{"compound": "ErMg2", "space_group": "P63/mmc", "method": "r2SCAN", "formation energy [eV/atom]": -0.08}
{"compound": "CaAg4Al8", "space_group": "I4/mmm, tetragonal", "method": "r2SCAN", "formation energy [eV/atom]": -0.13}
{"compound": "Ta5RuRh4", "space_group": "P4/mmm, tetragonal", "method": "r2SCAN", "formation energy [eV/atom]": -0.45}
{"compound": "La4Pd12Au", "space_group": "Im-3m, cubic", "method": "r2SCAN", "formation energy [eV/atom]": -0.80}
{"compound": "YbFeGe", "space_group": "C2/m, monoclinic", "method": "r2SCAN", "formation energy [eV/atom]": -0.32}
{"compound": "ScHf2Sn", "space_group": "Cmcm, orthorhombic", "method": "r2SCAN", "formation energy [eV/atom]": -0.44}
{"compound": "TaAu5", "space_group": "C2/m", "method": "r2SCAN", "formation energy [eV/atom]": 0.01}
{"compound": "NaLiPuCl6", "space_group": "P-31c, trigonal", "method": "r2SCAN+rVV10", "formation energy [eV/atom]": -2.15}
{"compound": "CoIr5", "space_group": "Cmmm, orthorhombic", "method": "r2SCAN", "formation energy [eV/atom]": 0.01}
{"compound": "CuGa5Se8", "space_group": "P-42m, tetragonal", "method": "r2SCAN", "formation energy [eV/atom]": -0.67}
{"compound": "MgV4Ir5", "space_group": "P4/mmm", "method": "r2SCAN", "formation energy [eV/atom]": -0.54}
{"compound": "Y2PdO4", "space_group": "Pbca, orthorhombic", "method": "r2SCAN", "formation energy [eV/atom]": -2.92}
{"compound": "MnNbTe5", "space_group": "Cmcm, orthorhombic", "method": "r2SCAN+rVV10", "formation energy [eV/atom]": -0.41}
{"compound": "Cd2SnGeAs4", "space_group": "I-42m, tetragonal", "method": "r2SCAN+rVV10", "formation energy [eV/atom]": -0.11}
{"compound": "CaZn6", "space_group": "Pnma, orthorhombic", "method": "r2SCAN", "formation energy [eV/atom]": -0.22}
{"compound": "BaAu2Sn2", "space_group": "I4/mmm", "method": "r2SCAN", "formation energy [eV/atom]": -0.59}